Simulation summary

Compound & Case & Method & Remark & Result \\
\hline
otherwise H-covered Si(001)-2×1, with its top layer of Ge & reaction B(C2H5)2* → BH(C2H5)* + C2H4(g) (β-hydride elimination; the group's β H atom goes to the B atom that bore the alkyl) at the two atoms of one dimer (Ge-B(C2H5)2 and Ge-H), 2.36 nm² cell & HSE06-D3(BJ)//r²SCAN+rVV10 with a CCSD(T) cluster correction & not checked against measurements & reaction energy (to the separated products) 1.60 eV \\
baddeleyite-type hafnium(IV) oxide & vacancy–Nb complex (V$_{\mathrm{O}}$–Nb$_{\mathrm{Hf}}$), charge -1, spin 1, on the O site with 4 Hf at a mean 2.20 Å, about C1 symmetry & r²SCAN on HSE06 geometries & - & net spin on all the Hf atoms 0.15 electrons; net spin on all the Nb atoms 1.43 electrons; net spin on all the O atoms 0.42 electrons \\
H_i defect in amorphous In-Ga-Zn oxide, cation ratio In:Ga:Zn = 1:1:2 & 162-atom sample no. 3, Fermi level at the conduction band minimum, against ½H2 & DFT-r2SCAN & a learned potential made the glass; the activation energy is too high, to judge by measurements & lowest formation energy plus long-range migration barrier (charge +1) -0.15 eV \\
bilayer of GaSe-type Ga2SSe (S-Ga-Ga-Se from the bottom) on GaSe-type Ga2SSe (Se-Ga-Ga-S from the bottom) with its upper layer shifted 5/6 of the cell's long diagonal from AbbA AccA stacking & sites lettered from the bottom, anions in capitals, AbbA BaaB is at 1/3 & r²SCAN+rVV10 & not checked against measurements & energy relative to AbbA BaaB stacking 44.93 meV per unit cell; interlayer spacing between the facing atomic planes 3.548 Å \\
vitreous MgAl$_{2}$O$_{4}$ & reaction Mg-O + HF → Mg-F + H-O of one molecule with one Mg-O bond, at one 1.96 Å bond picked for a low transition state, with the attacked Mg bonded to 5 O, and the leaving O to 2 Al and 1 Mg at angles of 109° and 133° to the bond & PBE0-D3(BJ) on r²SCAN+rVV10 geometries & barely checked against measurements; a learned potential made the glass; other bonds change too; probably about 0.2 eV too low, to judge by coupled cluster on molecules; the search is unsure in glasses with a metal; includes the molecule's move from another atom, where it may react more easily; the attacked bond doesn't fully break & activation barrier (from the molecule's lowest state beside the bond) 0.28 eV \\
reaction Ti(N(CH3)2)3(Cp)* → Ti(N(CH3)2)2(Cp)* + N(CH3)2* on Si-terminated C54-TiSi2(111) precovered with 13.2 H per nm² & 1.82 nm² cell & harmonic transition-state theory on optB88-vdW//rev-vdW-DF2 & the same calculation in rev-vdW-DF2 missed its lab check on clean surfaces' barriers; the surface itself rearranges; the layer rearranges into a lower form than its reference; counts from the reactant's rearranged layer; the top may be too high, as its layer is in a higher form than the reactant's; the search may have missed a lower arrangement of the layer; may include a further rebuilding of the surface; may be too fast, as any rise to the separated fragments isn't counted & log10 of the forward rate constant in s⁻¹ (200 °C) -3.5; log10 of the forward rate constant in s⁻¹ (300 °C) -0.9; log10 of the forward rate constant in s⁻¹ (400 °C) 0.9 \\
Mo substituting for Ni at the Σ3 (111)[1-10] symmetric tilt grain boundary in CsCl-type NiAl & 1.76 solute atoms per nm² & PBEsol + Landauer transport & the same calculation in r2SCAN missed its lab check on pure metals' clean boundaries; may not be converged & specific resistance added to the clean boundary's 0.31 fΩ m²; specific resistance 0.989 fΩ m²; mean electron reflection probability 51.7 %; Landauer conductance per area 0.5227 ×10¹⁵ S/m² \\
SiBr$_{3}$N(CH$_{3}$)$_{2}$* → N(CH$_{3}$)$_{2}$* + SiBr$_{3}$* step on the Si-terminated ZrSi$_{2}$(021) slab (bulk axes ordered c < a < b) & - & r²SCAN+rVV10//rev-vdW-DF2 & the same calculation in rev-vdW-DF2 missed its lab check; only an estimate, as no saddle converged & activation barrier from the adsorbed reactant 1.44 eV; energy of the transition state relative to the gas-phase reactant 0.65 eV \\